Q: What does B3LYP-D4/C-PCM with no outer waters give for the neutral complex [Au(C3H4N2)(OH)] in water (linear, singlet, ligand bound by 1 ring N, protonated at ring N; ligand, in any protonation state: pyrazole)?
A: The bond length from Au to the ligand's ring N is 2.029 Å and the bond length from Au to hydroxide is 2.007 Å.

Q: What does B3LYP-D4/C-PCM with no outer waters give for the dication [Au(C3H4N2)(OH)(H2O)2]²⁺ in water (square planar, singlet, ligand bound by 1 ring N, protonated at ring N; ligand, in any protonation state: imidazole)?
A: The bond length from Au to the ligand's ring N is 1.979 Å, the bond length from Au to hydroxide is 1.942 Å, the shortest bond length from Au to water is 2.061 Å and the longest bond length from Au to water is 2.080 Å.